Computed values

r2SCAN with semicore states run on low-density amorphous InGaZnO4 (5.53 g/cm³), In atom (bonded to 6 O at 2.08 to 2.60 Å), defect-free quenched configuration #3 (remark: such values missed their lab check, which had only other elements; a learned potential made the glass) finished: quadrupole coupling C_Q of ¹¹⁵In = 163 MHz